Ca3ScAlSb4 (space group P21)
functional: r2SCAN
calculated minimum direct band gap: 0.74 eV

SrMnZr2O6 (space group R3, no. 146)
functional: r²SCAN+U
bulk modulus B: 159 GPa